Cd2SeTe (space group P3m1), -0.5% biaxial strain in the (11-20) plane
functional: DFT (LDA)
remark: without LO-TO splitting
top zone-centre optical mode: 185 1/cm

monoclinic AgNaO₂ (space group C2/m), under +4.5% shear between [010] and [100]
functional: PET-OMat-S (machine-learned potential)
remark: without LO-TO splitting
top zone-centre optical mode: 555 1/cm

monoclinic Ga₇As₃Sb₄ (space group Cm)
functional: PET-OMAD-S (machine-learned potential)
remark: without LO-TO splitting
top zone-centre optical mode: 244 1/cm

Ba2LaSbO6 (space group R-3)
functional: DFT (PBE)
remark: without LO-TO splitting
top zone-centre optical mode: 672 1/cm

orthorhombic BaGeZr₂O₆ (space group Pmm2)
functional: SevenNet-l3i5 (machine-learned potential)
remark: without LO-TO splitting
top zone-centre optical mode: 680 1/cm

trigonal Mo₂W (space group P-3m1), +1% (0001) biaxial strain, out-of-plane dimension fixed
functional: PET-MAD-S 1.6 (machine-learned potential)
remark: without LO-TO splitting
top zone-centre optical mode: 191 1/cm

tetragonal Cu₂BaS₂, uniaxial strain ∥ [100]: +1%
functional: PET-MAD-S 1.6 (machine-learned potential)
remark: without LO-TO splitting
top zone-centre optical mode: 293 1/cm

B2 ruthenium aluminide, biaxially strained by +1% in the (111) plane
functional: CHGNet 0.3.0 (machine-learned potential)
remark: without LO-TO splitting
top zone-centre optical mode: 168 1/cm

rhombohedral Pb₂CGe (space group R3m)
functional: PET-OMat-S (machine-learned potential)
remark: without LO-TO splitting
top zone-centre optical mode: 440 1/cm

tetragonal ordered Sn₀.₂₅Si₀.₇₅ (space group P-4m2)
functional: PET-OMAD-S (machine-learned potential)
remark: without LO-TO splitting
top zone-centre optical mode: 453 1/cm

HgZn2STe2 (space group P3m1)
functional: Stillinger-Weber (force field)
remark: without LO-TO splitting
top zone-centre optical mode: 405 1/cm

trigonal HgCd₂S₃ (space group P3m1), +2% (0001) biaxial strain, out-of-plane dimension fixed
functional: PET-OMAD-S (machine-learned potential)
remark: without LO-TO splitting
top zone-centre optical mode: 274 1/cm